Q: What does LDA on r2SCAN+rVV10 geometries give for a shorted capacitor of polar (Pca21) HfO2 (001) between Mo(110) electrodes (8 cation planes thick, bcc Mo strained to fit the film, abrupt single-domain model, polarization counted from cubic fluorite, with 1/2 H added for each outermost cation at its top interface, polarized away from the top interface) (remark: not checked against measurements)?
A: The shift of the top interface's electron barrier from the stoichiometric interface's is -0.11 eV.

Task: estimate the LDA on r2SCAN+rVV10 geometries result for a ferroelectric Pca2_1 ZrO₂(111) film sandwiched between Ru(0001) electrodes under short-circuit conditions (6 cation planes thick, hcp Ru strained to fit the film, abrupt single-domain model, polarization counted from cubic fluorite, with 1/2 O added for each outermost cation at its top interface, polarized away from the top interface) (remark: not checked against measurements).
Answer: shift of the top interface's electron barrier from the stoichiometric interface's 0.42 eV

Task: estimate the PBEsol on r2SCAN+rVV10 geometries result for a ferroelectric Pca2_1 Hf₀.₅Zr₀.₅O₂(001) film sandwiched between Mo(110) electrodes under short-circuit conditions (down-polarized monodomain film of 8 cation planes, chemically ordered, abrupt contacts, mismatch taken up by straining the bcc Mo, cubic fluorite as the zero of P, top contact with a complete La layer replacing the outermost cations and 1/2 O missing per cation replaced) (remark: not checked against measurements).
Answer: shift of the top interface's electron barrier from the stoichiometric interface's 0.68 eV

Task: estimate the TASK on r2SCAN+rVV10 geometries result for a wurtzite Al₀.₆₇Sc₀.₃₃N(0001) thin-film capacitor with its top and bottom Mo(110) electrodes shorted together (8 cation planes thick, ordered alloy with zigzag chains of the rarer cation, bcc Mo strained to fit the film, abrupt single-domain model, with Sc in place of all the outermost cations at its top interface, polarized toward the top interface) (remark: not checked against measurements).
Answer: shift of the top interface's electron barrier from the stoichiometric interface's 0.91 eV

Q: What does r2SCAN+rVV10 give for a RuAl/Hf₀.₅Zr₀.₅O₂/RuAl capacitor (polar Pca2_1 (001) film, (110) electrodes, short-circuited) (8 cation planes thick, ordered alloy, CsCl-type RuAl strained to fit the film, abrupt single-domain model, polarization counted from cubic fluorite, with 1 O added for each outermost cation at its top interface, polarized toward the top interface) (remark: not checked against measurements)?
A: The shift of the top interface's electron barrier from the stoichiometric interface's is -0.15 eV.

Task: estimate the RPBE on r2SCAN+rVV10 geometries result for a ferroelectric Pca2_1 ZrO₂(001) film sandwiched between Mo(110) electrodes under short-circuit conditions (8 cation planes thick, bcc Mo strained to fit the film, abrupt single-domain model, polarization counted from cubic fluorite, with 1/2 O removed and 1/2 N added for each outermost cation at its top interface, polarized away from the top interface) (remark: not checked against measurements).
Answer: shift of the top interface's electron barrier from the stoichiometric interface's -0.12 eV

Task: estimate the TASK on r2SCAN+rVV10 geometries result for a shorted capacitor of polar (Pca21) Hf0.5Zr0.5O2 (111) between Pt(111) electrodes (6 cation planes thick, ordered alloy, fcc Pt strained to fit the film, abrupt single-domain model, polarization counted from cubic fluorite, with 1/2 O removed for each outermost cation at its top interface, polarized away from the top interface) (remark: not checked against measurements; an electrode reconstructed in the reference capacitor).
Answer: shift of the top interface's electron barrier from the stoichiometric interface's -0.36 eV

Task: estimate the TASK on r2SCAN+rVV10 geometries result for a wurtzite AlN(0001) thin-film capacitor with its top and bottom Pt(111) electrodes shorted together (8 cation planes thick, fcc Pt strained to fit the film, single domain, with 1/3 O added for each outermost cation at its top interface, polarized toward the top interface) (remark: not checked against measurements; an electrode reconstructed; an interface reacted; an electrode reconstructed in the reference capacitor).
Answer: shift of the top interface's electron barrier from the stoichiometric interface's -1.51 eV

Task: estimate the LDA on r2SCAN+rVV10 geometries result for the short-circuited Ir/o-Hf₀.₅Zr₀.₅O₂/Ir heterostructure (polar Pca2_1 phase, all layers (111)-oriented) (6 cation planes thick, ordered alloy, fcc Ir strained to fit the film, abrupt single-domain model, polarization counted from cubic fluorite, with 1 O added for each outermost cation at its top interface, polarized away from the top interface) (remark: not checked against measurements).
Answer: shift of the top interface's electron barrier from the stoichiometric interface's 0.98 eV

Task: estimate the LDA on r2SCAN+rVV10 geometries result for a ferroelectric Pca2_1 HfO₂(111) film sandwiched between Ru(0001) electrodes under short-circuit conditions (6 cation planes thick, hcp Ru strained to fit the film, abrupt single-domain model, polarization counted from cubic fluorite, with 1/2 O added and 1/2 H added for each outermost cation at its top interface, polarized toward the top interface) (remark: not checked against measurements).
Answer: shift of the top interface's electron barrier from the stoichiometric interface's 0.03 eV

Task: estimate the r2SCAN+rVV10 result for a shorted metal-ferroelectric-metal structure of Pca2_1 HfO₂(001) with Ti-terminated TiN(111) as top and bottom electrodes (8 cation planes thick, rock-salt TiN strained to fit the film, abrupt single-domain model, polarization counted from cubic fluorite, with 1 O added for each outermost cation at its top interface, polarized toward the top interface) (remark: not checked against measurements).
Answer: shift of the top interface's electron barrier from the stoichiometric interface's -0.45 eV

Task: estimate the TASK on r2SCAN+rVV10 geometries result for a shorted metal-ferroelectric-metal structure of Pca2_1 Hf₀.₅Zr₀.₅O₂(001) with N-terminated TiN(111) as top and bottom electrodes (8 cation planes thick, ordered alloy, rock-salt TiN strained to the film, abrupt single-domain model, polarization relative to cubic fluorite, 1/2 O removed per outermost cation at the top interface, polarized away from the top interface) (remark: not checked against measurements; an electrode reconstructed in the reference capacitor).
Answer: shift of the top interface's electron barrier from the stoichiometric interface's -0.33 eV

Q: What does RPBE on r2SCAN+rVV10 geometries give for a ferroelectric Pca2_1 Hf₀.₅Zr₀.₅O₂(111) film sandwiched between Ru(0001) electrodes under short-circuit conditions (6 cation planes thick, ordered alloy, hcp Ru strained to fit the film, abrupt single-domain model, polarization counted from cubic fluorite, with Zn in place of all the outermost cations and 1 O removed for each outermost cation at its top interface, polarized toward the top interface) (remark: not checked against measurements)?
A: The shift of the top interface's electron barrier from the stoichiometric interface's is 0.57 eV.

Task: estimate the r2SCAN+rVV10 result for a shorted metal-ferroelectric-metal structure of Pca2_1 Hf₀.₅Zr₀.₅O₂(001) with O-terminated IrO₂(100) as top and bottom electrodes (8 cation planes thick, ordered alloy, rutile IrO2 strained to fit the film, abrupt single-domain model, polarization counted from cubic fluorite, with 1/2 O removed for each outermost cation at its top interface, polarized away from the top interface) (remark: not checked against measurements; the reference film became distorted at an interface).
Answer: shift of the top interface's electron barrier from the stoichiometric interface's -1.20 eV

Q: What does RPBE on r2SCAN+rVV10 geometries give for a ferroelectric Pca2_1 Hf₀.₅Zr₀.₅O₂(001) film sandwiched between W(110) electrodes under short-circuit conditions (thickness: 8 cation planes, alloy: ordered, electrodes: bcc W strained to the film, model: abrupt, single-domain, P reference: cubic fluorite, top interface: 100% La on the outermost cation sites and 1/2 O removed per site, P direction: bottom to top) (remark: not checked against measurements)?
A: The shift of the top interface's electron barrier from the stoichiometric interface's is -0.41 eV.

Q: What does LDA on r2SCAN+rVV10 geometries give for a wurtzite-type Al₀.₆₇Sc₀.₃₃N(0001) capacitor with Ti-terminated TiN(111) electrodes at zero bias (8 cation planes thick, ordered alloy with zigzag chains of the rarer cation, rock-salt TiN strained to fit the film, single domain, with 1/3 O added for each outermost cation at its top interface, polarized away from the top interface) (remark: not checked against measurements; the electrode is strained by up to 5.6%; an interface reacted; sensitive to spin; carriers spilled into the film in r2SCAN+rVV10, so barriers and fields reflect a pinned band edge, not the interface)?
A: The shift of the top interface's electron barrier from the stoichiometric interface's is -0.86 eV.